First-principles data

GGA-PBEsol predicts that Al2AsSb (I-42d) has a formation energy of -0.27 eV per atom. r2SCAN+rVV10 gives Ga4InAs5(100) (#119) (film thickness 4.1 Å) a surface energy of 0.66 J/m². HSE03 predicts that ZnPd2V (#123) has a calculated band gap of 0.00 eV. GGA-PBEsol gives In5Rh2 (#12) an elastic Debye temperature of 241.1 K. HSE06 hybrid DFT gives the neutral point defect Cs_{i} in PdIrCs2O6 (#164) (cell size N_atoms = 30) (remark: not the ground state; doubtful: the cell's symmetry or starting geometry may have kept it from a lower structure) a calculated gap between filled and empty levels of 0.080 eV. MS-B86bl predicts that InGa3As4 (Pm-3m) has a volume of 20.3 Å³ per atom. Experiment gives Bi2Te2S (R-3m) a = 4.238, c = 29.589 Å (tetradymite). r2SCAN+D3(BJ) predicts that tetradymite (Bi2Te2S) (R-3m) has a lattice constant a of 4.255 Å and a lattice constant c of 30.47 Å. r2SCAN meta-GGA predicts that Rh12Zr3Sc (#123) has a lattice constant a of 3.920 Å and a lattice constant c of 15.70 Å. HSEsol gives ZnRh3W2 (#123) a calculated band gap of 0.00 eV. PBEsol+D3(BJ) gives a sheet of Bi2O2BrI (P4mm) (2 layers) (remark: doubtful) an ionization potential of 6.52 eV. GGA-PBEsol predicts that Na6P2SbSe7 (R3m) (far pair) (remark: doubtful) has a net spin moment of the cell of 0.188 μB, a largest spin moment on one atom of 0.077 μB and an interaction energy of the pair (negative for attraction) of -0.108 eV. r2SCAN+SOC gives Cu5Pt6Sb(001) (#71) (film thickness 5.9 Å) a work function of 5.12 eV. MACE-MPA-0 (machine-learned potential) gives AlPtMo5Ti (#25) a formation energy of -0.26 eV per atom. rev-vdW-DF2 predicts that YCa4Se5(110) (#139) (film thickness 11.6 Å) (remark: doubtful: it includes the strain energy of another functional's geometry) has a surface energy of 0.58 J/m². r2SCAN+D3(BJ) gives an isolated sheet of ScSiTe3 (#162) (thickness 1 layer) a calculated band gap of 0.92 eV. HSE06 hybrid DFT predicts that the (11-20) surface of SrNiF6 (R-3m) (10.7 Å film) has a calculated band gap of 3.76 eV.